{"compound": "orthorhombic Ti₂₂Ta₂O₄₉", "space_group": "Pmm2", "system": "element: O", "method": "r2SCAN, initial state alone", "average O 1s binding energy in the initial-state approximation [eV]": 527.82, "site-to-site spread (max − min) of O 1s binding energies in the initial-state approximation [eV]": 0.85}
{"compound": "orthorhombic MgGa₂O₄", "space_group": "Imma", "system": "element: O", "method": "r2SCAN, initial state alone", "average O 1s binding energy in the initial-state approximation [eV]": 526.40, "site-to-site spread (max − min) of O 1s binding energies in the initial-state approximation [eV]": 1.15}